{"compound": "3C-SiC", "space_group": "F-43m", "system": "Be on C's site, charge +4, Be relaxed off the site, like an interstitial beside a vacancy, no free-carrier scattering, 1e20 defects/cm³", "method": "PBEsol (partly with r2SCAN force constants) + T-matrix and Boltzmann transport", "remark": "the same calculation in r2SCAN missed its lab check on dopants that give free carriers; the defect's scattering is probably a little low; may not be converged in the phonon mesh; from a small supercell, whose images affect the defect strongly", "lattice thermal conductivity (LTC) at T = 200 K [W/m-K]": 309, "lattice thermal conductivity (LTC) at T = 400 K [W/m-K]": 158, "lattice thermal conductivity (LTC) at T = 600 K [W/m-K]": 112}